Task: estimate the LAK result for Pb₂SnSTeSe [Imm2].
Answer: formation energy -0.52 eV per atom

Task: estimate the HSE result for Mg3Se2Te [Imm2].
Answer: volume 28.6 Å³ per atom

Q: What does rev-vdW-DF2 give for ScCuAg [I4mm]?
A: The formation energy is -0.28 eV per atom.

Task: estimate the BEEF-vdW result for ScHfSnN [P6̄m2].
Answer: calculated band gap 0.00 eV

Q: What does r²SCAN give for TaRuAs [F4̄3m] (remark: without LO-TO splitting)?
A: The highest zone-center phonon is 244 cm⁻¹.

Q: What does GGA-PBEsol give for AgGa3As2Se2 [P-4m2]?
A: The bulk modulus is 64 GPa.

Q: What does PET-OMat-S (machine-learned potential) give for RbReCl₆ [R3̄]?
A: The lowest optical phonon at the zone centre (negative if imaginary) is 27.19 cm⁻¹.

Q: What does GGA-PBEsol give for Ti₆ZnGa [Pm3̄]?
A: The density of states within about 0.2 eV of the Fermi level is 0.781 states/eV per atom, the shear modulus (Hill average) is 74.99 GPa, the Young's modulus (Hill average) is 187.4 GPa, the elastic constant C11 is 243.5 GPa, the elastic constant C12 is 65.31 GPa and the elastic constant C44 is 66.81 GPa.